DFT results

According to DFT-r2SCAN, rhombohedral Ba2Au6SnSi [R-3m] has a NN Au–Si separation of 2.43 angstrom, a NN Au–Sn separation of 2.74 angstrom and a NN Ba–Au separation of 3.61 angstrom.
At the DFT-r2SCAN level, tetragonal Ba2Ir3PtSn4 [P-4m2] shows a CIELAB lightness L* of 78, an a* value of -1, a CIE 1976 b* coordinate of 10 and a chroma C* of 10.
According to r2SCAN+U shifted to the HSE06 gap, triclinic LaMnGeO5 [P-1] has a refractive index n (λ → ∞) of 1.98, a high-frequency relative permittivity of 3.94, an index of refraction at 589 nm of 2.04, a static electronic birefringence of 0.170, a birefringence (λ = 589 nm) of 0.206 and a V-number of 24.
According to DFT-r2SCAN, hexagonal Ta2PdAl3 [P63/mmc] has a modulus of the palladium nuclear quadrupole coupling e²Qq/h of 95.0 MHz, a highest ν_NQR(Pd) of 28.5 MHz, a zz component of the Al electric-field-gradient tensor in its principal axis system of -0.87 ×10²¹ V/m², an EFG asymmetry (Al) of 0.54, a modulus of the aluminum nuclear quadrupole coupling e²Qq/h of 3.07 MHz and a highest ν_NQR(Al) of 0.878 MHz.
At the DFT-r2SCAN level, tetragonal BaZnAlSi2 [I-4m2] shows a bare conduction-electron plasma energy Ep of 4.22 eV, a lowest bare plasma energy over all polarisations of 3.38 eV, a first (lowest) plasmon energy of 12.87 eV, a total solar absorptance of an opaque surface of 46 %, a luminous transmittance T_lum for a 10 nm thin film of 17 % and a width of the energy range where the principal components of Re ε differ in sign of 0.00 eV.
At the r2SCAN+rVV10 level, monoclinic Gd(C2O4)Cl·3H2O [P21/c] shows a pressure derivative of the band gap of -20.0 meV/GPa, a theoretical slope of Eg versus the natural logarithm of volume of 0.66 eV, a theoretical hydrostatic deformation potential of the lowest direct gap (dE/d ln V) of 0.56 eV, a d ln μ/d ln V of the magnetic moment μ of 0.00 and an incompressibility K of 33.2 GPa.
At the DFT-r2SCAN level, orthorhombic PtAu5 [Cmmm] shows a density of states at the Fermi energy of 0.30 per eV per atom.
According to r2SCAN shifted to the HSE06 gap with spin–orbit coupling, rhombohedral Cs2Pa3NpO12 [R-3m] has a theoretical E_onset − Eg of 0.10 eV, a direct absorption onset at α = 10 μm⁻¹ of 3.85 eV, an α_dir(589 nm) of 0.00 per μm and an ideal PCE at 0.5 μm absorber thickness (direct transitions only) of 9.3 %.